First-principles data

With HSE06, we obtain for a substitutional In impurity at the Si site in β-N4Si3 (P63/m) (charge -1) (remark: its small supercell probably lowers the symmetry) an In self-force constant along the softest principal axis of 21.1 eV/Å², an on-site force constant of In along the intermediate principal axis of 24.4 eV/Å² and an on-site IFC of In (stiffest axis) of 29.6 eV/Å².
Calculations on bixbyite In2O3 (Ia-3) (C2-symmetric In site) with PBEsol yield an In self-force constant along the softest principal axis of 12.3 eV/Å², an on-site force constant of In along the intermediate principal axis of 15.7 eV/Å² and an on-site IFC of In (stiffest axis) of 18.3 eV/Å².
Calculations on a substitutional In impurity at the Hf site in m-HfO2 (charge -1) with HSE06 yield an In self-force constant along the softest principal axis of 15.0 eV/Å², an on-site force constant of In along the intermediate principal axis of 17.7 eV/Å² and an on-site IFC of In (stiffest axis) of 19.7 eV/Å².
With PBEsol, we obtain for In on B's site in cubic BAs (F-43m) (neutral) (remark: from a small supercell, whose images affect the defect strongly) an In self-force constant (same in all directions) of 17.0 eV/Å².
With r²SCAN, we obtain for a substitutional In impurity at the B site in cubic BN (neutral) an In self-force constant (same in all directions) of 41.3 eV/Å².
With PBEsol, we obtain for substitutional In in diamond (C) (charge +1, 2 unpaired electrons) (remark: rough, as its spin state depends on the k-points) an In self-force constant along the softest principal axis of 33.3 eV/Å², an on-site force constant of In along the intermediate principal axis of 33.3 eV/Å² and an on-site IFC of In (stiffest axis) of 47.2 eV/Å².
With PBEsol, we obtain for a substitutional In impurity at the Zr site in m-O2Zr (charge -1) an In self-force constant along the softest principal axis of 13.4 eV/Å², an on-site force constant of In along the intermediate principal axis of 16.2 eV/Å² and an on-site IFC of In (stiffest axis) of 17.6 eV/Å².
With PBEsol, we obtain for substitutional In in Ge (charge -1) (remark: the host's gap nearly or wholly closes in this functional) an In self-force constant (same in all directions) of 9.8 eV/Å².